Computed values

Task: estimate the DFT (LDA) result for a sheet of HfSeTe (space group No. 164) (1 layer).
Answer: work function Φ 5.00 eV

Task: estimate the DFT (LDA) result for the (010) alpha-lead fluoride surface (space group No. 62) (7.7 Å film).
Answer: electron affinity (EA) 2.65 eV

Task: estimate the DFT-PBE result for the (0001) surface of NbC (space group P63/mmc) (8.9 Å film).
Answer: N(E) within ~0.2 eV of EF 0.415 states/eV per atom

Task: estimate the SCAN result for the (110) zinc-blende boron phosphide surface (11.3 Å film).
Answer: electron affinity (EA) 5.28 eV